Calculated properties

When tin-vacancy-assisted migration of tin-site titanium in rutile tin dioxide (q = -4) is calculated with RPA+ on r2SCAN's orbitals (remark: this method missed its lab check), the diffusion barrier along [0 0 1] is 3.30 eV.